Zn(C2H5)2 on acac-precovered Mo(110) (2.3 acac/nm²), 1.75 nm² cell, acac: acetylacetonate | optB88-vdW//rev-vdW-DF2 (remark: the same calculation in rev-vdW-DF2 missed its lab check on clean surfaces; it may split as it lands; an adsorbed state may be short-lived; the layer has a lower arrangement that the search missed; the clean surface's cell may differ in width) | adsorption energy difference from the bare surface (positive if weaker): 0.50 eV